With r2SCAN+rVV10, we obtain for a surface O atom (bonded to Si, and to Ru of the adsorbate; accepting an H bond from O; 0.5 Å below the adsorbate-free surface's top heavy atom) beside the adsorbed product of the step O-H* + Ru(EtCp)(dmpd) → O-Ru(EtCp)* + Hdmpd (dmpd = 2,4-dimethylpentadienyl) on α-cristobalite SiO₂(101) slab with single (Q3) silanols at a coverage of 4.9 nm⁻² (θ = 0.61 nm⁻²) (remark: the product may have lower forms) an O–Si bond length of 1.59 Å, an O–Ru(ads) bond length of 2.06 Å and a length of the hydrogen bond accepted from oxygen, measured between H and the acceptor of 2.05 Å.